- α-cristobalite SiO$_{2}$(101) slab bearing 4.9 single silanols (≡Si-OH) per square nanometer of surface, band of the antisymmetric Si-O stretch of O bonded to two Si (one mode per cell) at the reacting site before the step O-SiH3* + H2O → O-SiH2(OH)* + H2 (earlier: SiH3(NiPr2) binds at O-H and loses NiPr2 as HNiPr2), supercell cross-section 1.6 nm²: DFT (PBEsol) mean bond distance of the stretching bonds 1.625 Å